Simulation summary

1. AuNa2 [I4/mcm, No. 140]: r2SCAN with spin–orbit coupling (remark: The undoped crystal's own electrons and holes change the coefficient by 10 μV/K or more up to 10²¹ per cm³ at 300 K, up to 10²¹ at 600 K and up to 10²¹ at 900 K, and the second set's often at heavier doping and lower temperature too. Those values, of which some even have their sign reversed, hang on the overlap, and on giving electrons and holes the same relaxation time. r2SCAN can close a real gap) S_undoped(300 K) with DOS scattering 1 μV/K, S_undoped(600 K) with DOS scattering 1 μV/K, S_undoped(900 K) with DOS scattering 1 μV/K
2. half-Heusler HfRhSb [F-43m, No. 216]: r2SCAN meta-GGA static dielectric constant ε_0 21